Computed values

Within r2SCAN+rVV10, a gain peak (mostly the symmetric C-H stretch of CH3 bonded to Pt) in the infrared difference spectrum (after less before, reacting groups only, field normal to the surface, 20 cm-1 line width) of the step Pt(MeCp)Me3 → C9H15Pt* + H* (Pt(MeCp)Me3 dissociates at a C-H bond of the ring's methyl) on Ir(111), with a quarter layer of O in fcc hollows (2×2) (1.0 nm² cell) (remark: not checked against measurements; the product may have lower forms) is found to have an increase in IIR per cell, reported as one line of the same peak amplitude of 26 km/mol.
A gain peak (mostly the antisymmetric C-H stretch of CH3 bonded to C; the lower in wavenumber of 2 such) in the infrared difference spectrum (after less before, reacting groups only, field normal to the surface, 20 cm-1 line width) of the step ZnEt2 → ZnEt* + Et* on bare Ru(0001) surface (slab model with a cell area of 1.0 nm²) was studied in r2SCAN+rVV10 (remark: not checked against measurements; the product may have lower forms), where its increase in IIR per cell, reported as one line of the same peak amplitude equals 20 km/mol.
Within r2SCAN+rVV10, a gain peak (mostly the antisymmetric deformation of CH3 bonded to N) in the infrared difference spectrum (after less before, reacting groups only, field normal to the surface, 20 cm-1 line width) of the step Si-H* + Hf(NEtMe)4 → Si-Hf(NEtMe)3* + HNEtMe on H:Si0.5Ge0.5(100)-2×1 with both atoms of every dimer singly H-terminated (slab model with a cell area of 1.2 nm²) (remark: not checked against measurements; one random arrangement of the alloy; the product may have lower forms) is found to have an increase in IIR per cell, reported as one line of the same peak amplitude of 8.9 km/mol.
Within r2SCAN+rVV10, a gain peak (mostly the O-H stretch of weakly hydrogen-bonded OH bonded to two Hf) in the infrared difference spectrum (after less before, reacting groups only, field normal to the surface, 20 cm-1 line width) of the step O-H* + MoO2Cl2 → O-MoO2Cl* + HCl on hydroxylated monoclinic HfO2(001), with 7.6 bridging OH per nm² (1.1 nm² cell) (remark: not checked against measurements; the product may have lower forms) is found to have an increase in IIR per cell, reported as one line of the same peak amplitude of 36 km/mol.